Computed values

r²SCAN+rVV10 run on a-Hf0.7Nb0.3O2.15 (remark: a learned potential made the glass; this method failed its lab check; its conductivities tend to be low) finished: 600 K thermal conductivity by the Allen-Feldman (AF) method = 0.954 W/mK
r²SCAN+rVV10 run on amorphous Ga61In15Zn13Si11 oxide (remark: a learned potential made the glass; this method failed its lab check; its conductivities tend to be low) finished: 600 K thermal conductivity by the Allen-Feldman (AF) method = 0.853 W/mK
r²SCAN+rVV10 run on amorphous silicon aluminum oxynitride (Al/(Si+Al) = 0.27, N/(N+O) = 0.58) (remark: a learned potential made the glass; this method failed its lab check; its conductivities tend to be low) finished: 600 K thermal conductivity by the Allen-Feldman (AF) method = 1.60 W/mK
r²SCAN+rVV10 run on a-Si0.49Al0.34Mg0.17O1.66 (remark: a learned potential made the glass; this method failed its lab check; its conductivities tend to be low) finished: 600 K thermal conductivity by the Allen-Feldman (AF) method = 1.29 W/mK
r²SCAN+rVV10 run on amorphous silicon oxynitride (N/(N+O) = 0.4) (remark: a learned potential made the glass; this method failed its lab check; its conductivities tend to be low) finished: 100 K thermal conductivity by the Allen-Feldman (AF) method = 0.463 W/mK, 150 K thermal conductivity by the Allen-Feldman (AF) method = 0.711 W/mK, 200 K thermal conductivity by the Allen-Feldman (AF) method = 0.898 W/mK, 250 K thermal conductivity by the Allen-Feldman (AF) method = 1.04 W/mK, 400 K thermal conductivity by the Allen-Feldman (AF) method = 1.29 W/mK, 500 K thermal conductivity by the Allen-Feldman (AF) method = 1.38 W/mK
r²SCAN+rVV10 run on amorphous Al47Si29P15Li9 oxide (remark: a learned potential made the glass; this method failed its lab check; its conductivities tend to be low) finished: 100 K thermal conductivity by the Allen-Feldman (AF) method = 0.444 W/mK, 150 K thermal conductivity by the Allen-Feldman (AF) method = 0.641 W/mK, 200 K thermal conductivity by the Allen-Feldman (AF) method = 0.782 W/mK, 250 K thermal conductivity by the Allen-Feldman (AF) method = 0.884 W/mK, 400 K thermal conductivity by the Allen-Feldman (AF) method = 1.06 W/mK, 500 K thermal conductivity by the Allen-Feldman (AF) method = 1.12 W/mK
r²SCAN+rVV10 run on a-Ge0.43Se0.37Si0.2 (remark: a learned potential made the glass; this method failed its lab check; its conductivities tend to be low) finished: 100 K thermal conductivity by the Allen-Feldman (AF) method = 0.193 W/mK, 150 K thermal conductivity by the Allen-Feldman (AF) method = 0.212 W/mK, 200 K thermal conductivity by the Allen-Feldman (AF) method = 0.220 W/mK, 250 K thermal conductivity by the Allen-Feldman (AF) method = 0.224 W/mK, 400 K thermal conductivity by the Allen-Feldman (AF) method = 0.230 W/mK, 500 K thermal conductivity by the Allen-Feldman (AF) method = 0.231 W/mK
r²SCAN+rVV10 run on a-Zr0.56Ba0.44O1.56 (remark: a learned potential made the glass; this method failed its lab check; its conductivities tend to be low) finished: 100 K thermal conductivity by the Allen-Feldman (AF) method = 0.341 W/mK, 150 K thermal conductivity by the Allen-Feldman (AF) method = 0.448 W/mK, 200 K thermal conductivity by the Allen-Feldman (AF) method = 0.523 W/mK, 250 K thermal conductivity by the Allen-Feldman (AF) method = 0.574 W/mK, 400 K thermal conductivity by the Allen-Feldman (AF) method = 0.651 W/mK, 500 K thermal conductivity by the Allen-Feldman (AF) method = 0.674 W/mK